HSE06 predicts that In4Al4P6SbAs (Cm) has a computed band gap of 0.84 eV.

HSE06@PBE gives ordered SnS1.5Se0.5 (Cm) a computed band gap of 1.79 eV.

r2SCAN-L gives Ti3Pd2PtGe2Si (Amm2) a computed band gap of 0.00 eV.

HISS predicts that Tl2MnSnTe4 (I-42m) (remark: not the ground state) has a computed band gap of 1.13 eV.

PBEsol predicts that LaRuIrGa2 (100) (I-4m2) (t_film = 6.5 Å) has a computed band gap of 0.00 eV.

HISS predicts that LaRhIn2 (Cmcm) has a computed band gap of 0.00 eV.

HSE06 predicts that MgYCu (P-62m) has a computed band gap of 0.00 eV.

HSEsol gives Ta2MoN3 (10-10) (P-62m) (t_film = 13.4 Å) a computed band gap of 0.00 eV.